Relaxed structures from a DFT study of these cases:
- a Si dangling bond (backed by two Si and one O) with added H near the interface of Al2O3/SiO2 on Si(001)
- a Si dangling bond (backed by two Si and one O) near the interface of Al2O3/SiO2 on Si(001)

They can include metastable forms and reference structures, such as a clean host or a free molecule. Learned potentials proposed many of the starting structures, and made any amorphous part.

A periodic cell (Al42H5O119Si118, net moment 1 μB), relaxed in HSE06:
284
Lattice="10.8885 0 0 0 10.8885 0 -0.3053 0.1939 35.7492" pbc="T T T"
Si 7.097 7.079 0.102
Si 1.061 6.57 0.289
Si 6.619 1.138 0.436
Si 9.255 9.367 0.418
Si 9.841 4.278 0.535
Si 2.007 1.794 0.635
Si 3.609 3.56 0.552
Si 4.327 9.946 0.564
Si 5.489 8.158 1.54
Si 2.693 5.441 1.617
Si 8.178 5.524 1.613
Si 5.45 2.72 1.739
Si 0.011 8.205 1.654
Si 0.157 2.728 1.77
Si 8.152 10.89 1.786
Si 2.884 0.143 2.025
Si 4.114 6.818 2.934
Si 9.591 1.375 3.045
Si 6.838 4.145 2.995
Si 1.417 4.148 3.144
Si 9.542 6.851 3.054
Si 1.39 9.55 3.062
Si 6.794 9.492 3.079
Si 4.243 1.461 3.322
Si 8.219 2.77 4.368
Si 0.005 5.486 4.442
Si 5.468 5.488 4.361
Si 2.783 8.175 4.376
Si 8.195 8.19 4.434
Si 0.031 10.908 4.424
Si 2.787 2.825 4.528
Si 5.537 10.863 4.53
Si 1.387 1.4 5.78
Si 6.914 1.39 5.788
Si 9.549 4.106 5.792
Si 4.151 4.179 5.829
Si 1.413 6.837 5.764
Si 6.824 6.823 5.763
Si 4.116 9.53 5.82
Si 9.568 9.555 5.789
Si 2.75 0.049 7.137
Si 5.532 2.77 7.112
Si 8.191 5.481 7.131
Si 0.062 8.199 7.127
Si 8.253 0.042 7.164
Si 0.042 2.756 7.154
Si 2.765 5.512 7.172
Si 5.501 8.177 7.167
Si 9.599 1.383 8.528
Si 4.115 1.457 8.453
Si 1.404 4.131 8.522
Si 6.84 4.132 8.497
Si 9.59 6.827 8.485
Si 4.114 6.858 8.543
Si 6.919 9.521 8.504
Si 1.417 9.551 8.499
H 4.429 9.978 8.693
Si 8.207 2.767 9.815
Si 5.364 10.782 9.77
Si 2.798 2.786 9.864
Si 0.036 5.49 9.884
Si 5.45 5.46 9.866
Si 2.742 8.201 9.905
Si 8.267 8.172 9.882
Si 0.059 10.872 9.862
Si 1.468 1.337 11.147
Si 6.793 1.396 11.079
Si 9.549 4.114 11.204
Si 6.827 6.821 11.184
Si 4.1 4.153 11.295
Si 1.386 6.858 11.29
Si 4.082 9.504 11.316
Si 9.641 9.502 11.276
Si 0.118 2.723 12.418
Si 8.185 10.951 12.39
Si 5.506 2.728 12.53
Si 8.146 5.466 12.556
Si 5.475 8.12 12.605
Si 2.725 10.898 12.634
Si 2.717 5.516 12.695
Si 0.083 8.166 12.777
Si 9.588 1.415 13.689
Si 6.864 9.614 13.751
Si 4.119 1.411 13.879
Si 1.282 4.068 13.935
Si 6.855 4.055 13.949
Si 9.488 6.713 14.019
Si 4.157 6.816 14.113
Si 1.455 9.613 14.187
Si 8.654 3.042 15.075
Si 8.379 8.494 15.098
Si 5.408 10.809 15.11
Si 2.914 2.943 15.178
Si 10.323 4.836 15.208
Si 10.55 10.81 15.222
Si 5.247 5.083 15.336
Si 3.201 8.54 15.446
O 9.611 9.498 15.395
O 4.017 4.058 15.609
O 4.386 9.633 15.602
H 6.056 0.526 16.299
O 8.28 2.217 16.464
O 2.325 2.355 16.582
H 10.708 5.141 16.614
O 7.701 8.335 16.586
O 10.422 0.658 16.684
O 5.823 5.338 16.833
O 2.943 8.162 17.037
Si 9.175 1.331 17.499
Si 8.078 7.824 18.045
O 7.883 6.242 18.063
Si 2.575 2.373 18.167
O 3.839 10.399 18.243
O 8.311 0.275 18.344
Si 6.509 5.41 18.279
Si 3.266 8.897 18.441
O 4.145 2.001 18.536
O 9.805 2.425 18.512
O 9.57 8.066 18.621
O 2.304 3.827 18.848
O 1.626 1.286 18.883
O 6.944 4.015 18.969
O 7.079 8.645 19.148
O 1.845 9.023 19.232
Si 4.328 0.6 19.313
O 5.666 6.149 19.394
O 4.211 8.268 19.539
Al 7.6 10.359 19.689
O 5.833 0.237 19.892
Si 9.942 2.71 20.068
Al 5.738 7.714 20.062
Si 9.671 8.023 20.249
O 0.093 3.907 20.277
Si 1.707 4.029 20.345
Al 1.535 1.022 20.578
Si 7.069 3.798 20.566
O 9.166 9.549 20.618
O 3.488 0.705 20.745
O 10.541 1.326 20.817
O 8.534 3.084 20.753
Si 1.556 8.773 20.772
O 2.142 5.416 20.949
O 8.917 6.801 20.89
O 0.253 7.889 20.86
O 5.901 2.816 21.035
O 2.139 2.667 21.242
O 7.794 0.461 21.293
Al 6.239 1.184 21.414
O 1.383 10.268 21.488
O 7.153 5.044 21.629
Al 9.482 10.975 21.646
O 6.048 7.948 21.754
O 2.517 8.145 21.93
Al 3.545 1.923 22.231
Al 8.796 5.629 22.156
Al 2.84 6.379 22.173
O 4.462 5.821 22.503
O 5.144 1.155 22.785
O 9.851 4.528 22.898
Al 6.249 5.963 23.036
Al 2.345 9.924 23.055
Al 5.563 8.623 23.244
O 9.998 10.878 23.25
O 2.591 0.822 23.374
O 3.351 3.16 23.544
O 8.058 6.445 23.549
O 4.042 9.539 23.507
O 2.32 5.828 23.781
Al 4.007 4.765 23.927
O 5.873 4.548 24.06
O 6.391 9.989 24.089
O 0.498 2.469 24.249
Al 4.921 10.993 24.158
O 5.787 7.271 24.294
Al 10.112 3.745 24.379
Al 10.183 1.16 24.482
Al 2.201 2.189 24.516
O -0.151 7.534 24.468
O 1.666 9.426 24.615
Al 1.032 6.285 24.845
Al 9.004 7.208 24.792
O 8.96 2.363 24.9
O 8.834 8.948 25.03
Al -0.142 9.268 25.23
O -0.064 4.974 25.423
Al 7.324 9.626 25.546
O -0.113 0.159 25.729
O 4.097 4.719 25.705
Al 3.132 9.398 25.686
O 4.157 10.95 25.741
Al 5.933 4.258 25.794
O 3.756 7.779 25.928
O 5.78 2.323 25.98
Al 5.396 7.2 26.019
Al 7.634 2.135 26.214
O 2.666 2.182 26.219
O 7.697 0.241 26.314
O 7.61 3.934 26.373
O 1.49 6.56 26.531
O 8.85 6.753 26.517
O 6.24 8.669 26.629
O 6.287 5.853 26.721
Al 4.325 1.722 26.826
O -0.152 9.072 27.039
Al 0.276 5.356 27.206
Al 3.326 4.699 27.25
Al 7.982 5.389 27.318
O 2.49 9.216 27.339
Al 2.63 7.45 27.546
Al 0.175 10.996 27.468
O 1.646 4.228 27.558
O -0.058 2.074 27.702
Al 9.599 7.936 27.725
O 9.652 4.522 27.822
Al 1.663 2.421 27.874
O 8.113 1.911 27.956
O 4.176 3.318 27.996
O 3.903 6.208 27.962
O 1.768 0.585 28.07
Al 8.128 10.969 28.062
O 8.186 8.914 28.236
O 4.365 0.707 28.405
Al 9.469 2.867 28.432
Al 6.407 8.765 28.433
O 10.568 6.626 28.485
Al 3.033 10.364 28.505
O 9.785 10.851 28.715
O 4.644 9.033 28.887
O 6.673 10.722 28.998
O 8.085 5.759 29.336
O 6.045 7.14 29.427
O 2.321 7.242 29.415
Si 5.471 0.701 29.706
O 2.259 2.733 29.679
Al 9.903 5.306 29.661
Al 4.137 6.729 29.687
Al 4.035 3.268 29.77
O 9.367 3.557 30.052
O 5.357 2.206 30.218
O 0.809 4.846 30.236
O 2.841 9.888 30.212
O 4.112 5.019 30.433
Si 9.961 10.758 30.361
Si 7.118 6.477 30.465
Si 4.324 9.241 30.515
O 0.573 0.178 30.698
Al 1.234 6.701 30.733
O 9.69 9.221 30.713
O 8.943 0.929 30.93
Si 1.387 3.449 30.934
O 5.154 10.558 30.941
O 10.268 6.643 30.994
O 4.344 7.818 31.173
O 7.869 7.645 31.282
Al 9.445 2.509 31.478
Al 1.709 10.13 31.524
Si 9.417 7.912 31.58
O 0.273 2.69 31.745
O 6.587 5.605 31.728
O 2.714 3.614 31.919
Si 3.387 5.091 31.986
O 2.241 6.154 32.029
O 1.196 8.449 31.953
O 8.324 2.871 32.682
O 2.603 10.946 32.732
O 4.465 5.322 33.127
O 9.832 8.058 33.136
Si 6.053 5.553 33.295
Si 0.514 8.374 33.464
O 6.62 4.27 34.045
O 0.643 9.89 34.003
Si 7.744 3.116 34.115
Si 2.012 10.778 34.2
O 6.33 6.78 34.332
O 1.136 7.363 34.548
O 7.03 1.847 34.82
O 1.578 1.277 34.897
H 3.644 3.977 34.879
H 9.471 10.301 35.005
O 8.952 3.618 35.052
O 3.013 9.838 35.067
O 7.89 8.441 35.582
O 5.172 0.257 35.721
O 10.557 5.598 35.681
